HfO2 (polar orthorhombic, No. 29) doped with Lu and Nb on 12.5% and 12.5% of the cation sites respectively, stress-free, one quasi-random Hf24Lu4Nb4O64 cell; GGA-PBEsol (remark: not checked against measurements); calculated band-gap energy (counting any defect levels): 2.97 eV
clean TiN(100), reaction [C2H5O]* + Mo(NtBu)2(NMe2)2 → NMe2* + [C2H5O]Mo(NtBu)2(NMe2) (Mo(NtBu)2(NMe2)2 = bis(tert-butylimido)bis(dimethylamido)molybdenum) at a full inhibitor layer of ethanol (bound by EtOH → C2H5O* + ½ H2; 6.7 per nm²), 1.78 nm² cell, gas at 10 Pa; transition-state theory on r²SCAN+rVV10 (remark: not checked against measurements; from a constrained structure, not a true saddle; with estimated vibrations); log10 of the attempt frequency for reaction from the adsorbed state in s⁻¹ at 250 °C: 8.6; lg(k/s⁻¹) for the reaction starting from the adsorbed state, 250 °C: -35.4